DFT results

Formula & Space group & Theory & Remark & Bulk modulus B0 [GPa] \\
\hline
IrAgS2 & P-3m1 & rev-vdW-DF2 & - & 105 \\
MoMgBr6 & R-3 & HSE06 hybrid DFT & - & 23 \\
HgKTlTe & F-43m & PET-OMat-S (machine-learned potential) & - & 17 \\
Ba2AuO2F & R-3m & r2SCAN meta-GGA & - & 47 \\
AlZnPO & Pca21 & DFT (PBEsol) & - & 96 \\
Sr2As2O2Te3 & C2/m & HSE06 hybrid DFT & - & 27 \\
Sn4PbMgSe3S3 & P2/m & DFT (PBEsol) & - & 53 \\
Ca3Pd2Au & P4/mmm & MACE-MPA-0 (machine-learned potential) & - & 53 \\
W2NbSi6 & C222 & DFT (PBEsol) & - & 218 \\
InYCu & P63/mmc & DFT (PBEsol) & - & 80 \\
Co4Sc2BCSi2 & Amm2 & DFT (PBEsol) & - & 205 \\
Sr2NiZnN & P4/mmm & HSE06 hybrid DFT & - & 58 \\
YTeF & Cmcm & PET-MAD-S 1.6 (machine-learned potential) & - & 48 \\
FeRh4 & I4/m & PET-OMat-S (machine-learned potential) & not the ground state & 202 \\
W5Nb3 & Im-3m & PET-OMAD-S (machine-learned potential) & - & 238 \\
Pt3Mg2Ca & P4/mmm & PET-OMat-S (machine-learned potential) & - & 103 \\
Bi2SrO6 & P-31m & PET-OMAD-S (machine-learned potential) & - & 77 \\
Cd2MgS2Se & Imm2 & PET-OMAD-S (machine-learned potential) & - & 55 \\
PbCd3Se2Te2 & Cm & DFT (PBEsol) & - & 32 \\
MgCdSSe & Pmm2 & DFT (PBEsol) & - & 54 \\
MgLa2O4 & Imma & DFT (PBEsol) & - & 94 \\
LiBaAs & P63/mmc & DFT (PBEsol) & - & 39 \\
HfZr2N & P63/mmc & DFT (PBEsol) & - & 141 \\
Ga3InAs2Sb2 & Pm & PET-OMAD-S (machine-learned potential) & - & 53 \\